Simulation summary

r2SCAN+SOC gives Tl3Rb3Cl2Br4 (Cm, no. 8) (remark: doubtful: it includes the strain energy of another functional's geometry) a mixing energy relative to Tl3ClBr2 and Rb3ClBr2 in the P-3m1 structure of -1.343 meV/atom. r2SCAN predicts that Tl2RbClBr2 (Cm, no. 8) has a mixing energy relative to Tl3ClBr2 and Rb3ClBr2 in the P-3m1 structure of 0.908 meV/atom.